Computed values

Q: What does PBEsol on HSE06 geometries give for the C–Ge complex (C_i–Ge_Si) in diamond cubic Si (charge -1, spin 1/2, about Cs symmetry, nucleus: Si with 1 C at 1.80 Å and 3 Si at 2.32 to 2.44 Å, 2.72 Å from the atom with the most spin)?
A: The Voronoi spin population of the atom is 0.020 electrons.